Calculated properties

Compound; Space group; Method; Remark; Mean electron effective mass [m_e]
ordered In₀.₂Al₀.₈Sb; Imm2; GGA-PBEsol; doubtful; 0.07